Computed values

cubic AlAs, O(As) defect, net magnetization 1 μB (q = 0), 0 μB (q = -1) by HSE06 -> ΔQ in the one-dimensional configuration coordinate diagram (0/-1) 6.87 amu^½ Å, maximum displacement of any atom between the q = 0 and q = -1 geometries 0.71 Å
(10-10)-oriented AlN whose outermost Al atoms each carry one NH2 and whose outermost N atoms each carry one H, surface N atom (bonded to H and Al, and to Zr of the adsorbate; accepting an H bond from N, donating an H bond to N; level with the adsorbate-free surface's top heavy atom) beside the adsorbed product of the step N-H* + ZrCp(NMe2)3 → N-Zr(C5H5)(NMe2)2* + HNMe2, adsorption density 1.08 nm⁻² by PBEsol ΔSCF on r2SCAN+rVV10 geometries (remark: its lab check passed, but had no case like this; the product may have lower forms) -> N 1s BE (vs. E_vac of the adsorbate-free surface, one-point calibration to experiment) 399.91 eV, nitrogen 1s core-electron binding energy shift (ΔCEBE) from the same level in the substrate -1.03 eV
In-on-Hf substitutional defect near the amorphous HfO2/amorphous In2O3 heterointerface, z = 1.3 Å into a-HfO2 (z = 0 at interface 1), bonding neighbors: 6 O by HSE06 (remark: one site in one model; involves a charge at which the stack's own anions bond to each other; not converged with the cell's size; this method missed its lab check; includes rebonding) -> ΔQ = (Σ mi ΔR_i²)^½ between charge states +1 and -1 22.5 amu^½ Å
SiC [F-43m], Ti_Si at the C core of the 30° Shockley partial dislocation, Burgers vector 1/6⟨112⟩, line along ⟨110⟩, glide plane (111), core structure: glide set, with its core atoms paired along the line, one defect per 12.3 Å of line by r2SCAN -> nearest-neighbor distance of Ti at the dislocation core, charge state 0 1.97 Å, q_Löwdin(Ti) at the dislocation core, defect charge q = 0 1.19 e, distance of the lowest-energy site from the dislocation core centre, charge state 0 2.7 Å, excess Voronoi volume of its most stable site in the clean dislocation core, for charge state 0 4.5 %
amorphous CaMgSi2O6, one triplet O2 molecule, at one cell's lowest site, centred 2.03 Å from the nearest atom of the undisturbed glass, closest contact O to O 2.62 Å by rev-vdW-DF2 on r2SCAN+rVV10 geometries (remark: not checked against measurements; a learned potential made the glass; bonds of the glass change; the search can miss sites where the gas takes an electron or reacts) -> incorporation energy relative to the isolated gas species (negative if bound) 0.57 eV
amorphous InGaO_x (In/Ga = 1/1), Ga atom (bonded to 4 O; 2.67 Å from the defect) at interstitial H (charge +1; as a hydroxyl; nearest metals Ga at 2.4 Å, Ga at 2.7 Å, In at 2.8 Å, In at 2.8 Å and In at 2.8 Å) by HSE06 on r2SCAN geometries (remark: such values missed their lab check; a learned potential made the glass) -> ⁷¹Ga quadrupole coupling constant (C_Q) 22.8 MHz
MoC [P-6m2], Mn migration by the vacancy mechanism, on Mo's site, paired with a vacancy of Mo by optB86b-vdW on r2SCAN geometries -> magnetic moment of Mn at the transition state 0.98 μ_B
cubic In2O3, (C(O) + Sn(In)) complex, charge 0, spin 1/2, on the In site with 6 O at a mean 2.18 Å, about C1 symmetry, nucleus: O with 4 In at 2.12 to 2.32 Å, 2.98 Å from the atom with the most spin by r2SCAN on HSE06 geometries (remark: in a test radical the isotropic part was over 25% off the all-electron value) -> isotropic ¹⁷O hyperfine constant A_iso -20.3 MHz, anisotropic ¹⁷O hyperfine coupling constant b (A∥ = a + 2b) -8.60 MHz